First-principles data

CeNiAs2 [I4/mmm] by HSE06 -> theoretical E_gap 0.0 eV
Na3Nd2TbS6 [C2/m] by r2SCAN (remark: 4f levels left out) -> theoretical E_gap 2.6 eV
Na3TbDy2O6 [C2/m] by HSE06 (remark: 4f levels left out) -> theoretical E_gap 5.8 eV
LiBiNiF6 [P42nm] by r²SCAN+U -> theoretical E_gap 4.7 eV
Cs3Cd2Cl4F3 [Imm2] by HSE06 -> theoretical E_gap 4.7 eV
Engel's salt (KMgH9C2O10) by HSE06 -> theoretical E_gap 7.0 eV
Mn2RuGe [F-43m] by r2SCAN -> theoretical E_gap 0.0 eV
Au3In2Sn [P21/m] by r2SCAN -> theoretical E_gap 0.0 eV
AgGaSnSe4 [I-4] by r²SCAN+rVV10 -> theoretical E_gap 1.3 eV; vs experimental value: AgGaSnSe4 (tetragonal): band gap = 1.7 eV
platinum monobromide (PtBr) [R-3m] by r²SCAN+rVV10 -> theoretical E_gap 0.8 eV
PdBiAs2 [C2/m] by r2SCAN -> theoretical E_gap 0.0 eV
Rb5AuH4 [C2/m] by HSE06 -> theoretical E_gap 3.2 eV